First-principles data

4-atom Mo cluster on CH3-terminated Si(111), with one CH3 per top-layer Si atom
functional: r²SCAN+rVV10
remark: this method missed its lab check; reactions weren't searched for, so a lower one may exist
energy of a form that breaks surface bonds, relative to the lowest intact form: -2.01 eV